Calculated properties

α-cristobalite SiO₂(101) with 4.9 Q³ silanols/nm², N atom (bonded to 3 C and Al) of intact adsorbed AlH3(NEtMe2), coverage = 0.61/nm2 / PBEsol ΔSCF on r²SCAN+rVV10 geometries (remark: its lab check passed, but had no case like this) / N 1s core ionization energy (relative to the vacuum level of the surface with no adsorbate, calibrated using one experimental peak): 405.95 eV
(0001)-oriented β-Si₃N₄ with surface concentrations of 6.0 × 10¹⁴ NH₂/cm² and 6.0 × 10¹⁴ NH/cm², surface N atom (bonded to H and Si, and to Hf of the adsorbate; accepting an H bond from N; 0.1 Å above the adsorbate-free surface's top heavy atom) beside the adsorbed product of the step N-Hf(NH2)(NMe2)2* + NH3 → N-Hf(NH2)2(NMe2)* + HNMe2 (earlier: Hf(NMe2)4 binds at N-H and loses NMe2 as HNMe2, then NH3 replaces the grafted group's NMe2 with NH2, releasing HNMe2), coverage = 0.67/nm2 / HSE06 ΔSCF on r²SCAN+rVV10 geometries (remark: its lab check passed, but had no case like this; the product may have lower forms) / N 1s core ionization energy (relative to the vacuum level of the surface with no adsorbate, calibrated using one experimental peak): 400.21 eV / ΔE_B(N 1s) relative to the substrate line: -0.22 eV